DFT results

NbSCl3 [C2/c] was studied in HSE06, where its theoretical least direct gap equals 2.06 eV.

Within r²SCAN, PuCoH8 [Fm-3m] is found to have a net magnetic moment of 0.0 μB per atom.

NaOsAsO6 [P312] was studied in r²SCAN, where its formation energy equals -1.3 eV per atom.

Within r²SCAN, TiZn3Ga2 [P4/mmm] is found to have a volume of 15 Å³ per atom.

ZrRu2P2 [I4/mmm] was studied in r²SCAN, where its theoretical band gap equals 0.0 eV.

Within r²SCAN, TiSi2 [I4/mmm] is found to have a density of 3.56 g/cm³, a cohesive energy of 5.04 eV/atom and a states at Fermi level of 0.34 per eV per atom. Experiment gives TiSi2 (orthorhombic, pseudo-tetragonal) a density of 3.85 g/cm³ (X-ray density).

Within r²SCAN, LuAu [Cmcm] is found to have a formation energy of -0.9 eV per atom.

SmTmO2Cl2 [Pmma] was studied in PBE, where its density equals 6.70 g/cm³ and its energy above competing phases equals 39 meV/atom.